Simulation summary

CoAu₂Ni₂ [I4mm, tetragonal] by GGA-PBEsol -> magnetic moment 0.52 μB/atom
HfPtCo₄ [F4̄3m, cubic] by SCAN+rVV10 -> density of states within about 0.4 eV of the Fermi level 1.089 states/eV per atom, spin polarisation near the Fermi level -62.19 %, largest spin moment on one atom 1.765 μB
ordered Sc₃Hf₀.₅Zr₀.₅ [P1̄, triclinic], 2:2 superlattice by GGA-PBEsol -> formation energy 0.00 eV/atom
ScSeF [P4/nmm] by TASK -> electron effective mass 0.53 m_e
ordered YSn₀.₅Ge₀.₅ [Amm2, orthorhombic], 1:1 superlattice by r²SCAN -> volume 25.2 Å³/atom
ordered Mg₀.₅Cd₀.₅At₂ [P222₁, orthorhombic], 4:4 superlattice by r²SCAN -> formation energy -1.03 eV/atom
NiPdAl [P4/nbm, tetragonal], 2:2 superlattice by vdW-DF-C09 -> density of states within about 0.4 eV of the Fermi level 0.573 states/eV per atom
Mn₄Fe₂AlGa [Pmmm, orthorhombic], 1:1 superlattice by r²SCAN+SOC -> density of states within about 0.4 eV of the Fermi level 0.641 states/eV per atom, largest spin moment on one atom 2.797 μB, largest orbital moment on one atom, in size 0.028 μB
YZrCoNiAl [Pmm2, orthorhombic], 2:2 superlattice by TM (remark: doubtful: it includes the strain energy of another functional's geometry) -> formation energy -0.40 eV/atom
Co4Pt2Cu3Ni3 [Pmm2], 1 + 1 superlattice by DFT-LDA -> density of states within about 0.4 eV of the Fermi level 1.158 states/eV per atom, spin polarisation near the Fermi level -58.98 %, largest spin moment on one atom 1.681 μB
WPt₂Pd₂ [C2/m, monoclinic] by r²SCAN -> lattice constant a 8.753 Å, lattice constant b 3.881 Å, lattice constant c 6.175 Å, density 17.35 g/cm³, mean distance to the nearest neighbour 2.714 Å, β of the conventional cell 134.1 °
LaTaO₄ [P2/c, monoclinic] by CAM-B3LYP -> calculated band gap 8.75 eV